## wurtzite magnesium telluride, wurtzite-type initial configuration
DFT-PBEsol results
lowest optical phonon frequency at Γ (imaginary shown as negative): 36.35 cm-1
relative permittivity εr (electronic contribution, averaged over directions): 5.574

## w-indium mononitride, biaxially strained by -2.25% in the (0001) plane
LAK results
lowest optical phonon frequency at Γ (imaginary shown as negative): 90.71 cm-1

## BAlN2 [P3m1, #156]
DFT-PBE results
lowest optical phonon frequency at Γ (imaginary shown as negative): 122.5 cm-1
relative permittivity εr (electronic contribution, averaged over directions): 4.806
n∞ (orientational average): 2.192
Δn (ne − no): 0.005

## RuZrN2 [R-3m, #166]
DFT-PBE results
lowest optical phonon frequency at Γ (imaginary shown as negative): 102.4 cm-1

## SnTiN2Cl2 [Pmm2]
PBE+D3(BJ) results
lowest optical phonon frequency at Γ (imaginary shown as negative): -151.0 cm-1
relative permittivity εr (electronic contribution, averaged over directions): 7.074
n∞ (orientational average): 2.660

## ordered Hf0.5Zr0.5N [P4/mmm, #123], at 6 gigapascals
DFT-PBEsol results
lowest optical phonon frequency at Γ (imaginary shown as negative): 181.6 cm-1

## InMo3Se3 [P6_3/m, #176]
DFT (LDA) results
lowest optical phonon frequency at Γ (imaginary shown as negative): 41.17 cm-1

## InAs2AlN4 [P-4m2]
PET-OMat-S (machine-learned potential) results
lowest optical phonon frequency at Γ (imaginary shown as negative): -232.6 cm-1

## Ba3SrSi8 [Cmmm]
PET-OMAD-S (machine-learned potential) results
lowest optical phonon frequency at Γ (imaginary shown as negative): -70.73 cm-1

## rhombohedral GeSe [R3m]
AM05 results
lowest optical phonon frequency at Γ (imaginary shown as negative): 82.38 cm-1

## AlGa2P3 [I-4m2, #119], biaxially strained by +0.75% in the (001) plane
DFT-PBEsol results
lowest optical phonon frequency at Γ (imaginary shown as negative): 97.60 cm-1

## Na2MgSn [P63/mmc], +2% uniaxial strain along [0001], other dimensions held
WC results
lowest optical phonon frequency at Γ (imaginary shown as negative): 54.52 cm-1

## ZnCdCaS3 [P3m1, #156], biaxially strained by +1% in the (0001) plane
DFT-PBE results
lowest optical phonon frequency at Γ (imaginary shown as negative): 35.52 cm-1
relative permittivity εr (electronic contribution, averaged over directions): 5.253
n∞ (orientational average): 2.292

## SiGe [Pmma], +3% biaxial strain in the (010) plane
GFN1-xTB (tight binding) results
lowest optical phonon frequency at Γ (imaginary shown as negative): 91.39 cm-1

## 4H-zinc(II) sulfide, (0001) biaxial strain, ε∥ = +3.6%, ε⊥ = 0
DFT-PBE results
lowest optical phonon frequency at Γ (imaginary shown as negative): 59.95 cm-1
relative permittivity εr (electronic contribution, averaged over directions): 5.979
lab value: unstrained ZnS (phase not stated): electronic permittivity 5.13 (single crystal, square of refractive index extrapolated to long wavelength, prism refraction)

## PtMoTi2 [Fm-3m, #225]
PET-OMAD-S (machine-learned potential) results
lowest optical phonon frequency at Γ (imaginary shown as negative): 173.1 cm-1

## PbCdS2 [P-4m2, #115], fixed CdHgS2 cell
DFT-r2SCAN results
lowest optical phonon frequency at Γ (imaginary shown as negative): -52.00 cm-1

## PdPt3GeSi3 [Pm, #6]
PET-MAD-S 1.6 (machine-learned potential) results
lowest optical phonon frequency at Γ (imaginary shown as negative): 37.77 cm-1

## Li6PBi [P-6m2], +0.75% biaxial strain in the (0001) plane
PET-OMAD-S (machine-learned potential) results
lowest optical phonon frequency at Γ (imaginary shown as negative): 75.85 cm-1

## BeLiAs [P4/nmm, #129]
PET-OMat-S (machine-learned potential) results
lowest optical phonon frequency at Γ (imaginary shown as negative): 122.3 cm-1

## HgCaOS [P6_3mc, #186], biaxially strained by -1.6% in the (0001) plane
SevenNet-0 (machine-learned potential) results
lowest optical phonon frequency at Γ (imaginary shown as negative): 25.04 cm-1

## Ga6ZnSiN8 [P-42m, #111]
GFN1-xTB (tight binding) results
lowest optical phonon frequency at Γ (imaginary shown as negative): 70.97 cm-1

## GeSi3 [Pmc21]
DFT-r2SCAN results
lowest optical phonon frequency at Γ (imaginary shown as negative): 79.05 cm-1

## cadmoselite (cadmium(II) selenide), ε_[0001] = -3%, uniaxial
PBE+D3 results
lowest optical phonon frequency at Γ (imaginary shown as negative): 28.52 cm-1